MgAg12Zn6 in R-3, no. 148, (32-51)-oriented surface by DFT-r2SCAN → surface energy σ 0.93 J m⁻²
Ta5GeSi2 in I4/mcm, (001) surface by DFT-r2SCAN → surface energy σ 2.75 J m⁻²
Sc5Rh2Al4 in Pbam, no. 55, (210)-oriented surface by DFT-r2SCAN → surface energy σ 1.64 J m⁻²
Hf2SnC MAX phase, (10-12)-oriented surface by DFT-r2SCAN → surface energy σ 1.93 J m⁻²
Sr2PtTiO6 in I4/m, (211) surface by DFT-r2SCAN → surface energy σ 1.46 J m⁻²
MoIn3Al8Sb12 in P1, no. 1, (2-11)-oriented surface by r²SCAN+rVV10 → surface energy σ 0.75 J m⁻²
Cd2SnSiN4 in Pmn21, no. 31, (010)-oriented surface by DFT-r2SCAN → surface energy σ 1.15 J m⁻²
RbAu2Bi4 in P42/mnm, (201) surface by r²SCAN+rVV10 → surface energy σ 0.49 J m⁻²
CaSbO3 in R3, no. 146, (2-1-13)-oriented surface by DFT-r2SCAN (remark: perhaps lowered by a distortion) → surface energy σ 0.56 J m⁻²
Sr2Pd2Pt2P3 in I-4m2, no. 119, (001)-oriented surface by DFT-r2SCAN → surface energy σ 1.17 J m⁻²
YIn15Sb16 in Cm, (043) surface by r²SCAN+rVV10 → surface energy σ 0.50 J m⁻²
Hf3Pd3Al2 in Cmcm, no. 63, (131)-oriented surface by DFT-r2SCAN → surface energy σ 1.66 J m⁻²
L12 HfRh3, (221)-oriented surface by DFT-r2SCAN → surface energy σ 2.51 J m⁻²
Hf2Cu2In in P42/mnm, (001) surface by DFT-r2SCAN → surface energy σ 2.02 J m⁻²
A15 Mo3Ga, (111)-oriented surface by DFT-r2SCAN → surface energy σ 3.11 J m⁻²
In5Sn2Bi5 in C2/m, no. 12, (113)-oriented surface by r²SCAN+rVV10 (remark: perhaps lowered by a distortion) → surface energy σ 0.38 J m⁻²
cubic NiP2, (100)-oriented surface, spin polarization neglected by DFT-r2SCAN → surface energy σ 1.14 J m⁻²
La5RuSn2 in Pbam, (010) surface by r²SCAN+rVV10 → surface energy σ 1.02 J m⁻²
La9Ni5O19 in Pmma, no. 51, (001)-oriented surface by DFT-r2SCAN → surface energy σ 1.11 J m⁻²
TiAl2 in Cmmm, (151) surface by DFT-r2SCAN → surface energy σ 1.85 J m⁻²
cuprokalininite (CuCr2S4), (310)-oriented surface by DFT-r2SCAN → surface energy σ 0.90 J m⁻²
Pb7CdZr4Ti4O24 in Fmm2, no. 42, (110)-oriented surface by DFT-r2SCAN → surface energy σ 0.87 J m⁻²
K2Cd(SeO4)2·2H2O in P-1, no. 2, (010)-oriented surface by DFT-r2SCAN → surface energy σ 0.18 J m⁻²
Ti6ON2 in P42/mnm, no. 136, (112)-oriented surface by r²SCAN+rVV10 → surface energy σ 2.73 J m⁻²